{"compound": "trigonal SnSi5C6", "space_group": "P3m1, no. 156", "method": "TASK", "computed minimum direct band gap [eV]": 3.225}
{"compound": "tetragonal Pb4CdTe5", "space_group": "I4/mmm, no. 139", "method": "HSE", "computed minimum direct band gap [eV]": 1.335}
{"compound": "monoclinic BiSbV2O8", "space_group": "P2, no. 3", "system": "(100) plane strained biaxially by +4.5%", "method": "HISS+SOC", "computed minimum direct band gap [eV]": 3.907}
{"compound": "Cd3HgSTe3", "space_group": "Pm", "system": "at 3 GPa", "method": "r²SCANh", "computed minimum direct band gap [eV]": 1.150}
{"compound": "MgCdZnO3", "space_group": "P63mc", "method": "HSE", "computed minimum direct band gap [eV]": 2.100}
{"compound": "trigonal BaH2CdO2Cl2", "space_group": "P3m1, no. 156", "method": "GW (G0W0@HSE06)", "computed minimum direct band gap [eV]": 5.676}
{"compound": "trigonal CsCdTlCl6", "space_group": "P312, no. 149", "system": "(0001) plane strained biaxially by -1.5%", "method": "optB88-vdW", "computed minimum direct band gap [eV]": 2.434}
{"compound": "tetragonal NaCdPO4", "space_group": "I-4, no. 82", "system": "(100) plane strained biaxially by -3%", "method": "DD-RSH-CAM", "computed minimum direct band gap [eV]": 8.425}